| Compound | Space group | System | Theory | Remark | Electron affinity χ [eV] | lab value |
|---|---|---|---|---|---|---|
| WSTe | - | 2D form | r2SCAN | doubtful | 4.6 | - |
| ordered InP0.4Sb0.6(100) slab | #44 | t_film = 6.6 Å | r2SCAN | - | 4.4 | - |
| Bi3SbTe6 | #8 | 2D form, 1-layer-thick film | r2SCAN+rVV10 | - | 4.3 | - |
| Sn2Pt2S7Se | #8 | 2D form, 2-layer | LAK | doubtful | 5.0 | - |
| Sn2AsPCl2 | Pm | sheet, 2 layers | PBEsol+D3(BJ) | doubtful | 4.0 | - |
| SnS (tin monosulfide) | #62 | (010) slab, t_film = 4.0 Å | LDA | - | 4.1 | SnS (Pnma): electron affinity = 3.65 eV (single crystal, 300 K, XPS and IPES) |
| In2Te5 | Cmc21 | sheet, 1 layer | PBEsol | - | 4.0 | - |
| cubic potassium hexafluorosilicate(110) slab | #225 | t_film = 8.6 Å | PBE | - | 1.6 | - |
| rutile zinc fluoride(110) slab | #136 | t_film = 10.2 Å | PBE+D3(BJ) | - | 4.9 | - |
| GaN (gallium nitride) | - | thin film exposing the (10-10) face, ~14 Å thick, outermost Ga replaced by B | r2SCAN | - | 3.8 | - |
| Hf3S4Se2 | #12 | 2D form, 1-layer-thick film | HSE06@PBE | - | 4.7 | - |
| SnO2 (tin dioxide) | #154 | (0001) slab, t_film = 10.6 Å | LDA | - | 6.2 | SnO2 (P42/mnm): electron affinity = 4.8 eV |